At the RPBE level, P at the Σ13 (431)[-111] symmetric tilt grain boundary in bcc Mo (one impurity atom per 1.01 nm²) (remark: only its sign in r2SCAN was checked against measurements) shows a Rice-Wang change in work of separation per solute atom, solute at its most stable site on either fracture surface (negative if embrittling) of -1.19 eV.